Simulation summary

Calculations on a neutral Ga vacancy in InGaAl2N4 (#121) (cell size N_atoms = 32) with hybrid DFT (HSE06) yield a calculated E_LUMO − E_HOMO of 0.632 eV, a total spin moment per cell of 3 Bohr magnetons and a largest on-site spin moment of 0.567 Bohr magnetons.
Calculations on Ga8Al4As2BiSb9 (#8) (far configuration) with DFT (PBEsol) yield a calculated E_LUMO − E_HOMO of 0.000 eV.
With r²SCAN+rVV10, we obtain for a Cd-on-Al substitution (site 1 of 3) in Al3B3P4As2 (#8) (1-in-6 replacement) a calculated E_LUMO − E_HOMO of 0.000 eV.
With DD-r²SCANH, we obtain for Ce substituting for V in Sr3V2O8 (R-3m) (1 in 4) a calculated E_LUMO − E_HOMO of 0.000 eV.